Relaxed structures from a DFT study of the ligand transfer F* + Si(CH3)4 → CH3* + SiF(CH3)3, which hands CH3 to a top Hf atom (originally bonded to 6 F) on amorphous HfOF2

They can include metastable forms and reference structures, such as a clean host or a free molecule. Learned potentials proposed many of the starting structures, and made any amorphous part.

A slab (C4F52H12Hf26O26Si), relaxed in r2SCAN+rVV10 with the first 36 atoms held:
121
Lattice="11.8 0 0 0 11.8 0 0 0 27.5" pbc="T T F"
F 8.302 3.018 6
F 3.425 2.494 6.614
F 1.346 1.052 7.099
F 0.21 4.776 7.08
F 6.943 0.965 7.198
F 10.165 1.207 7.404
F 5.303 10.45 7.397
O 11.278 10.572 7.471
O 2.032 9.123 7.688
Hf 8.49 2.426 7.787
F 11.496 7.227 7.981
Hf 2.991 1.745 8.289
F 5.58 5.36 8.307
F 3.144 11.524 8.331
F 10.253 3.521 8.374
Hf 11.736 0.439 8.486
Hf 0.27 9.194 8.462
Hf 3.799 9.376 8.499
O 4.122 7.472 8.623
O 7.626 3.801 8.783
Hf 11.379 5.32 8.775
F 4.939 1.356 8.904
F 7.758 10.149 8.856
Hf 6.371 11.631 8.862
F 3.465 3.66 9.016
F 1.748 5.72 8.99
F 9.46 5.774 9.131
O 8.056 1.02 9.328
O 1.35 1.747 9.431
Hf 3.831 5.732 9.371
F 10.28 8.85 9.618
Hf 7.201 5.455 9.745
O 7.505 7.398 9.68
O 0.691 10.729 9.743
O 5.174 10.18 9.813
O 10.751 1.074 10.111
F 0.124 4.136 10.293
F 2.728 9.269 10.292
Hf 8.413 8.898 10.484
F 11.486 6.663 10.575
O 5.387 5.468 10.716
F 6.28 0.169 10.896
F 9.165 10.896 10.968
Hf 8.94 1.128 11.111
F 3.427 11.637 11.125
Hf 0.354 2.274 11.212
F 3.123 6.32 11.177
F 9.809 2.919 11.332
F 7.252 2.493 11.494
F 7.996 5.134 11.576
F 4.815 8.182 11.631
Hf 1.574 10.544 11.63
O 2.179 2.962 11.733
O 7.026 9.568 11.782
Hf 5.052 10.346 11.867
O 0.433 9.026 12.14
F 4.758 2.513 12.154
O 9.193 8.127 12.171
O 0.827 0.523 12.258
Hf 4.88 6.269 12.54
Hf 11.13 7.37 12.468
F 7.827 0.63 12.826
F 10.225 0.783 12.849
O 3.175 10.019 12.901
F 5.336 0.256 13.147
O 11.668 2.974 13.08
O 10.041 5.629 13.136
F 6.154 4.378 13.161
O 6.711 6.861 13.158
Hf 6.419 2.064 13.311
O 0.716 6.092 13.301
Hf 3.121 3.051 13.352
O 3.594 4.967 13.43
Hf 7.487 8.714 13.58
Hf 8.07 5.359 13.825
O 5.598 9.502 13.825
F 8.066 3.147 13.886
F 8.843 10.321 13.868
O 3.891 7.323 13.982
Hf 11.778 1.12 14.161
Hf 11.363 4.582 14.283
F 2.042 1.598 14.363
F 10.97 8.172 14.435
F 4.851 2.46 14.576
F 1.732 4.074 14.637
Hf 3.733 9.249 14.632
Hf 2.3 6.244 14.661
F 8.548 7.266 14.686
O 0.484 11.103 14.768
F 7.126 0.86 15.105
O 1.861 8.284 15.089
F 9.991 0.739 15.338
F 9.593 4.599 15.28
F 11.547 2.692 15.493
F 7.064 5.225 15.453
Hf 0.282 9.41 15.63
F 7.406 9.554 15.617
Hf 8.497 11.261 15.722
F 0.379 5.784 15.755
F 3.181 10.634 15.871
H 5.309 7.675 16.006
F 10.082 10.026 16.176
F 3.053 5.792 16.355
C 4.938 8.269 16.848
H 5.213 9.326 16.782
H 3.862 8.131 17
H 7.999 7.273 17.28
F 0.618 9.44 17.489
F 8.111 11.501 17.545
H 5.689 5.205 17.644
C 7.646 7.753 18.196
H 7.945 8.803 18.179
Si 5.802 7.55 18.399
C 5.355 5.75 18.529
H 4.278 5.605 18.625
H 8.161 7.279 19.036
H 5.84 5.306 19.402
H 5.409 9.59 19.758
C 5.183 8.527 19.864
H 4.102 8.424 19.985
H 5.653 8.18 20.787

A slab (C4F52H12Hf26O26Si), relaxed in r2SCAN+rVV10 with the first 36 atoms held:
121
Lattice="11.8 0 0 0 11.8 0 0 0 27.5" pbc="T T F"
F 8.302 3.018 6
F 3.425 2.494 6.614
F 1.346 1.052 7.099
F 0.21 4.776 7.08
F 6.943 0.965 7.198
F 10.165 1.207 7.404
F 5.303 10.45 7.397
O 11.278 10.572 7.471
O 2.032 9.123 7.688
Hf 8.49 2.426 7.787
F 11.496 7.227 7.981
Hf 2.991 1.745 8.289
F 5.58 5.36 8.307
F 3.144 11.524 8.331
F 10.253 3.521 8.374
Hf 11.736 0.439 8.486
Hf 0.27 9.194 8.462
Hf 3.799 9.376 8.499
O 4.122 7.472 8.623
O 7.626 3.801 8.783
Hf 11.379 5.32 8.775
F 4.939 1.356 8.904
F 7.758 10.149 8.856
Hf 6.371 11.631 8.862
F 3.465 3.66 9.016
F 1.748 5.72 8.99
F 9.46 5.774 9.131
O 8.056 1.02 9.328
O 1.35 1.747 9.431
Hf 3.831 5.732 9.371
F 10.28 8.85 9.618
Hf 7.201 5.455 9.745
O 7.505 7.398 9.68
O 0.691 10.729 9.743
O 5.174 10.18 9.813
O 10.751 1.074 10.111
F 0.124 4.137 10.293
F 2.728 9.27 10.293
Hf 8.413 8.899 10.485
F 11.484 6.663 10.576
O 5.387 5.468 10.716
F 6.279 0.169 10.896
F 9.164 10.896 10.968
Hf 8.94 1.128 11.111
F 3.427 11.637 11.126
Hf 0.354 2.274 11.212
F 3.123 6.32 11.176
F 9.809 2.919 11.331
F 7.252 2.494 11.495
F 7.995 5.135 11.575
F 4.815 8.182 11.632
Hf 1.573 10.543 11.631
O 2.179 2.96 11.733
O 7.025 9.568 11.783
Hf 5.051 10.346 11.867
O 0.433 9.026 12.141
F 4.759 2.512 12.154
O 9.193 8.127 12.171
O 0.827 0.523 12.257
Hf 4.881 6.268 12.54
Hf 11.129 7.37 12.469
F 7.827 0.629 12.825
F 10.225 0.784 12.848
O 3.174 10.021 12.902
F 5.336 0.257 13.148
O 11.668 2.974 13.079
O 10.04 5.63 13.138
F 6.154 4.379 13.16
O 6.71 6.863 13.158
Hf 6.421 2.064 13.313
O 0.715 6.09 13.302
Hf 3.122 3.049 13.351
O 3.594 4.965 13.428
Hf 7.485 8.716 13.581
Hf 8.069 5.36 13.827
O 5.596 9.503 13.826
F 8.067 3.149 13.885
F 8.842 10.322 13.869
O 3.889 7.322 13.981
Hf 11.779 1.119 14.16
Hf 11.361 4.58 14.282
F 2.043 1.596 14.362
F 10.969 8.174 14.437
F 4.852 2.461 14.576
F 1.733 4.071 14.636
Hf 3.73 9.243 14.631
Hf 2.299 6.238 14.66
F 8.546 7.267 14.688
O 0.481 11.103 14.766
F 7.129 0.864 15.103
O 1.857 8.276 15.083
F 9.992 0.742 15.337
F 9.592 4.598 15.28
F 11.549 2.693 15.493
F 7.062 5.225 15.454
Hf 0.286 9.409 15.63
F 7.406 9.558 15.618
Hf 8.5 11.263 15.723
F 0.38 5.779 15.756
F 3.148 10.605 15.885
H 5.333 7.664 15.999
F 10.083 10.029 16.176
F 3.052 5.79 16.356
H 5.215 9.329 16.743
C 4.948 8.271 16.825
H 3.872 8.124 16.97
H 8.006 7.299 17.324
F 0.612 9.432 17.491
F 8.11 11.509 17.545
H 5.709 5.233 17.725
C 7.639 7.797 18.224
H 7.938 8.846 18.191
Si 5.792 7.6 18.406
H 4.26 5.662 18.635
C 5.34 5.805 18.58
H 8.142 7.341 19.081
H 5.789 5.39 19.485
H 5.429 9.677 19.718
C 5.143 8.627 19.822
H 4.053 8.582 19.879
H 5.541 8.27 20.775

A slab (C4F52H12Hf26O26Si), relaxed in r2SCAN+rVV10 with the first 36 atoms held:
121
Lattice="11.8 0 0 0 11.8 0 0 0 27.5" pbc="T T F"
F 8.302 3.018 6
F 3.425 2.494 6.614
F 1.346 1.052 7.099
F 0.21 4.776 7.08
F 6.943 0.965 7.198
F 10.165 1.207 7.404
F 5.303 10.45 7.397
O 11.278 10.572 7.471
O 2.032 9.123 7.688
Hf 8.49 2.426 7.787
F 11.496 7.227 7.981
Hf 2.991 1.745 8.289
F 5.58 5.36 8.307
F 3.144 11.524 8.331
F 10.253 3.521 8.374
Hf 11.736 0.439 8.486
Hf 0.27 9.194 8.462
Hf 3.799 9.376 8.499
O 4.122 7.472 8.623
O 7.626 3.801 8.783
Hf 11.379 5.32 8.775
F 4.939 1.356 8.904
F 7.758 10.149 8.856
Hf 6.371 11.631 8.862
F 3.465 3.66 9.016
F 1.748 5.72 8.99
F 9.46 5.774 9.131
O 8.056 1.02 9.328
O 1.35 1.747 9.431
Hf 3.831 5.732 9.371
F 10.28 8.85 9.618
Hf 7.201 5.455 9.745
O 7.505 7.398 9.68
O 0.691 10.729 9.743
O 5.174 10.18 9.813
O 10.751 1.074 10.111
F 0.12 4.134 10.294
F 2.728 9.268 10.293
Hf 8.415 8.896 10.487
F 11.5 6.664 10.568
O 5.388 5.481 10.722
F 6.277 0.172 10.896
F 9.161 10.897 10.969
Hf 8.939 1.129 11.114
F 3.425 11.644 11.099
Hf 0.351 2.274 11.22
F 3.122 6.317 11.182
F 9.816 2.916 11.342
F 7.246 2.492 11.49
F 8.008 5.116 11.565
Hf 1.567 10.554 11.618
O 2.176 2.963 11.737
F 4.764 8.187 11.671
O 7.02 9.564 11.776
Hf 5.061 10.365 11.861
O 0.442 9.031 12.147
F 4.748 2.515 12.156
O 9.203 8.126 12.167
O 0.822 0.518 12.268
Hf 11.143 7.362 12.464
Hf 4.88 6.271 12.554
F 7.823 0.635 12.822
F 10.228 0.776 12.85
O 3.161 10.086 12.905
F 5.335 0.259 13.144
O 11.677 2.964 13.092
F 6.141 4.379 13.142
O 10.063 5.623 13.122
O 6.725 6.858 13.116
Hf 6.416 2.073 13.314
O 0.735 6.103 13.323
Hf 3.116 3.064 13.358
O 3.573 4.989 13.438
Hf 7.482 8.71 13.582
Hf 8.079 5.362 13.8
O 5.59 9.482 13.802
F 8.068 3.15 13.869
F 8.816 10.321 13.874
O 3.983 7.297 14.123
Hf 11.775 1.105 14.174
Hf 11.376 4.584 14.285
F 2.046 1.597 14.358
F 10.948 8.156 14.423
F 4.84 2.465 14.57
Hf 3.716 9.232 14.574
F 1.736 4.075 14.661
Hf 2.312 6.245 14.719
F 8.544 7.257 14.673
O 0.546 11.104 14.83
F 7.117 0.864 15.094
O 1.855 8.311 15.072
F 9.986 0.692 15.325
F 9.601 4.596 15.265
F 7.062 5.207 15.406
F 11.551 2.674 15.493
Hf 0.235 9.393 15.632
F 7.378 9.541 15.623
Hf 8.454 11.254 15.747
F 0.378 5.792 15.767
F 10.053 10.01 16.161
F 3.802 10.273 16.172
F 3.027 5.776 16.411
H 6.734 3.16 16.718
H 9.671 2.744 17.174
H 8.447 5.642 17.507
F 0.584 9.401 17.481
F 8.106 11.491 17.569
C 6.551 2.964 17.776
H 6.392 1.891 17.912
H 5.623 3.477 18.041
C 9.549 2.677 18.257
H 9.516 1.621 18.538
C 8.226 5.418 18.552
H 10.444 3.111 18.709
Si 7.995 3.577 18.804
H 7.323 5.969 18.824
H 9.047 5.799 19.164
C 7.674 3.22 20.613
H 7.531 2.151 20.784
H 6.778 3.735 20.966
H 8.51 3.547 21.236

A slab (CF51H3Hf26O26), relaxed in r2SCAN+rVV10 with the first 36 atoms held:
107
Lattice="11.8 0 0 0 11.8 0 0 0 27.5" pbc="T T F"
F 8.302 3.018 6
F 3.425 2.494 6.614
F 1.346 1.052 7.099
F 0.21 4.776 7.08
F 6.943 0.965 7.198
F 10.165 1.207 7.404
F 5.303 10.45 7.397
O 11.278 10.572 7.471
O 2.032 9.123 7.688
Hf 8.49 2.426 7.787
F 11.496 7.227 7.981
Hf 2.991 1.745 8.289
F 5.58 5.36 8.307
F 3.144 11.524 8.331
F 10.253 3.521 8.374
Hf 11.736 0.439 8.486
Hf 0.27 9.194 8.462
Hf 3.799 9.376 8.499
O 4.122 7.472 8.623
O 7.626 3.801 8.783
Hf 11.379 5.32 8.775
F 4.939 1.356 8.904
F 7.758 10.149 8.856
Hf 6.371 11.631 8.862
F 3.465 3.66 9.016
F 1.748 5.72 8.99
F 9.46 5.774 9.131
O 8.056 1.02 9.328
O 1.35 1.747 9.431
Hf 3.831 5.732 9.371
F 10.28 8.85 9.618
Hf 7.201 5.455 9.745
O 7.505 7.398 9.68
O 0.691 10.729 9.743
O 5.174 10.18 9.813
O 10.751 1.074 10.111
F 0.116 4.137 10.297
F 2.727 9.271 10.293
Hf 8.416 8.893 10.487
F 11.505 6.667 10.565
O 5.387 5.481 10.725
F 6.292 0.166 10.9
F 9.162 10.895 10.972
Hf 8.938 1.122 11.118
F 3.43 11.65 11.096
Hf 0.349 2.276 11.216
F 3.12 6.326 11.177
F 9.817 2.909 11.346
F 7.247 2.481 11.484
F 8.005 5.116 11.566
Hf 1.567 10.558 11.618
O 2.172 2.978 11.729
F 4.762 8.194 11.664
O 7.021 9.563 11.775
Hf 5.065 10.375 11.862
F 4.749 2.522 12.151
O 9.2 8.103 12.155
O 0.438 9.038 12.153
O 0.831 0.527 12.264
Hf 4.878 6.289 12.548
Hf 11.141 7.364 12.459
F 10.24 0.769 12.847
F 7.835 0.642 12.853
O 3.161 10.1 12.905
F 5.348 0.273 13.146
O 11.679 2.968 13.093
O 10.064 5.625 13.126
O 6.722 6.851 13.126
F 6.152 4.359 13.151
Hf 6.421 2.099 13.317
Hf 3.118 3.077 13.346
O 0.737 6.107 13.319
O 3.58 5.002 13.434
Hf 7.483 8.716 13.583
F 8.1 3.157 13.845
Hf 8.083 5.362 13.811
O 5.584 9.487 13.793
F 8.872 10.246 13.847
O 3.98 7.311 14.12
Hf 11.785 1.118 14.171
Hf 11.38 4.589 14.286
F 2.056 1.61 14.353
F 10.945 8.146 14.421
F 4.836 2.478 14.569
Hf 3.711 9.243 14.573
F 1.743 4.086 14.657
Hf 2.31 6.258 14.713
F 8.532 7.261 14.686
O 0.559 11.119 14.824
F 7.104 0.945 15.126
O 1.851 8.324 15.067
F 9.992 0.739 15.319
F 9.616 4.601 15.274
F 7.082 5.165 15.423
F 11.568 2.684 15.502
Hf 0.219 9.407 15.612
F 7.359 9.605 15.596
Hf 8.449 11.312 15.706
F 0.384 5.802 15.765
F 10.056 10.052 16.123
F 3.832 10.273 16.179
F 3.024 5.794 16.408
F 0.569 9.408 17.463
C 8.138 11.51 17.835
H 7.1 0.006 18.03
H 8.781 0.497 18.248
H 8.335 10.595 18.398
